{"compound": "4H-SiC", "system": "Al substituting for C (AlC), 4H polytype, hexagonal (h) C site, charge +4, 1 unpaired electron, Al relaxed off the site, like an interstitial beside a vacancy, no free-carrier scattering, 1e20 defects/cm³, averaged over directions", "method": "PBEsol (partly with r²SCAN force constants) + T-matrix and Boltzmann transport", "remark": "the same calculation in r2SCAN missed its lab check on dopants that give free carriers; the defect's scattering is probably a little low; leaves out scattering by the defect's spin or reorientation; rough, as its electronic state depends on the k-points; sensitive to a small gap between the defect's levels", "κ_lat at 300 K with boundary scattering (L = 20 nm) [W/(m K)]": 19.9, "κ_lat at 300 K with boundary scattering (L = 100 nm) [W/(m K)]": 35.5, "κ_lat at 300 K with boundary scattering (L = 1000 nm) [W/(m K)]": 54.5}
{"compound": "addition channel of the gas-phase RuOF4 + N2H4 reaction leading to Ru(NH2NH)(OH)F4", "method": "ωB97M-V//ωB97X-D3(BJ)", "remark": "not checked against measurements; spin-contaminated", "activation enthalpy at 298 K relative to the separated reactants on the singlet surface [kJ mol⁻¹]": 7.1}
{"compound": "the gas-phase abstraction SiH(CH3)3 + CF3 → SiH(CH2)(CH3)2 + CHF3", "method": "r²SCAN-D4//ωB97X-D3(BJ)", "remark": "the same calculation in ωB97M-V missed its lab check on activation energies", "doublet TS enthalpy relative to isolated reactants (T = 298 K) [kJ mol⁻¹]": 20.1}
{"compound": "RuCl2(CO)2 + N2O → RuOCl2(CO)2 + N2 (O transfer, gas phase)", "method": "ωB97M-V//ωB97X-D3(BJ)", "remark": "this method missed its lab check on activation energies; a far lower saddle may exist", "activation enthalpy at 298 K relative to the separated reactants on the singlet surface [kJ mol⁻¹]": 90.9}